Calculated properties

Crystal & Case & Theory & Remark & Shortest Ga-S distance (Ga with 6 neighbors) [Å] & Longest Ga-S distance (Ga with 6 neighbors) [Å] & Shortest In-S distance (In with 4 neighbors) [Å] & Longest In-S distance (In with 4 neighbors) [Å] \\
\hline
single-layer α-In$_{2}$Se$_{3}$-structured GaInS$_{3}$ with atomic planes S/Ga/S/In/S from the bottom up & the polar form is the one with its fourfold metal below, uniform polarization reversal at fixed lattice, at the transition state & r²SCAN+rVV10 & not checked against measurements & 2.37 & 2.83 & 2.39 & 2.49 \\